Task: estimate the GFN1-xTB (tight binding) result for Al$_{5}$As$_{4}$InP$_{2}$ (No. 156) (-0.5% (0001) biaxial strain).
Answer: volume per atom 22.2 Å^3/atom

Task: estimate the r2SCAN result for Ag$_{3}$La$_{2}$Pt$_{3}$ (No. 38).
Answer: volume per atom 21.3 Å^3/atom

Task: estimate the r2SCAN result for As$_{3}$Mo$_{2}$ (No. 12) (+1% uniaxial strain parallel to [001]).
Answer: volume per atom 17.5 Å^3/atom

Q: What does PBEsol give for BiO$_{6}$Sr$_{3}$ (No. 148) (-1% uniaxial strain parallel to [0001])?
A: The volume per atom is 16.3 Å^3/atom.